A surface Ti atom (bonded to 7 Si, and to C of the adsorbate; level with the adsorbate-free surface's top heavy atom) beside intact adsorbed BMe3 on bare, unpassivated (001) surface of the C54 polymorph of TiSi2 (coverage 0.64 × 10¹⁴ cm⁻²) was studied in r²SCAN+rVV10 (remark: the thin slab distorts; the surface is metastable, as it has a lower form; a bond of the surface opens), where its minimum Ti–Si bond length equals 2.57 Å, its largest bond length d(Ti–Si) equals 2.85 Å and its Ti–C bond length to the adsorbate equals 2.68 Å.